TiNiP [Pnma, no. 62] by r²SCAN → mean Bader atomic volume of titanium 9.6 Å3, mean Bader atomic volume of nickel 11.2 Å3, mean Bader atomic volume of phosphorus 16.1 Å3
Cr4Mn [C2/m, no. 12] by r²SCAN → mean Bader atomic volume of chromium 13.4 Å3, mean Bader atomic volume of manganese 13.7 Å3
SrCa4La [P4/mmm] by r²SCAN → mean Bader atomic volume of strontium 35.8 Å3, mean Bader atomic volume of calcium 39.1 Å3, mean Bader atomic volume of lanthanum 74.9 Å3
MnFeGe [Pnma, no. 62] by r²SCAN → mean Bader atomic volume of manganese 11.7 Å3, mean Bader atomic volume of iron 12.1 Å3, mean Bader atomic volume of germanium 16.2 Å3
Ca2PdAu3 [Pmm2, no. 25] by r²SCAN → mean Bader atomic volume of calcium 13.7 Å3, mean Bader atomic volume of palladium 24.1 Å3, mean Bader atomic volume of gold 27.1 Å3
Y2ScCrS6 [P21/c, no. 14] by r²SCAN → mean Bader atomic volume of yttrium 14.4 Å3, mean Bader atomic volume of scandium 9.8 Å3, mean Bader atomic volume of chromium 9.6 Å3, mean Bader atomic volume of sulfur 25.5 Å3
RhIrO4 [Cmmm, no. 65] by r²SCAN → mean Bader atomic volume of rhodium 11.1 Å3, mean Bader atomic volume of iridium 11.6 Å3, mean Bader atomic volume of oxygen 10.1 Å3
Mg3AlSb3 [Pnma, no. 62] by r²SCAN → mean Bader atomic volume of magnesium 7.4 Å3, mean Bader atomic volume of aluminum 10.2 Å3, mean Bader atomic volume of antimony 47.5 Å3
Ca2PdSi [Amm2, no. 38] by r²SCAN → mean Bader atomic volume of calcium 15.8 Å3, mean Bader atomic volume of palladium 35.0 Å3, mean Bader atomic volume of silicon 32.6 Å3
InSiSe [R-3m, no. 166] by r2SCAN+rVV10 → mean Bader atomic volume of indium 22.2 Å3, mean Bader atomic volume of silicon 22.8 Å3, mean Bader atomic volume of selenium 33.7 Å3
AlSCl [C2/m, no. 12] by r2SCAN+rVV10 → mean Bader atomic volume of aluminum 5.0 Å3, mean Bader atomic volume of sulfur 33.2 Å3, mean Bader atomic volume of chlorine 32.8 Å3
Pa2O2Cl5 [Cmmm, no. 65] by r2SCAN+rVV10 → mean Bader atomic volume of protactinium 17.5 Å3, mean Bader atomic volume of oxygen 17.3 Å3, mean Bader atomic volume of chlorine 31.0 Å3